First-principles data

second reaction intermediate of Si-Ge bond breaking in the wet etching of SiGe by aqueous OH⁻ (cluster model Si(GeH3)(OH)F-GeH3), 3 further explicit waters, etchant at 1 mol/L, associative path; at this point: with the bond broken and a new group on the center / B3LYP-D4/C-PCM / interatomic distance r(Si-Ge) for the bond to the departing group: 4.278 Å
surface reaction CH3OH* → CH2OH* + H* over Ru(10-15) at a chd coverage of 1.2 per nm², 1.69 nm² cell, chd: 1,3-cyclohexadiene / r2SCAN+rVV10//rev-vdW-DF2 (remark: the same calculation in rev-vdW-DF2 missed its lab check on clean surfaces' barriers) / activation energy (Ea) relative to the adsorbed reactant state: 0.45 eV / reverse activation energy relative to the separately adsorbed products: 0.82 eV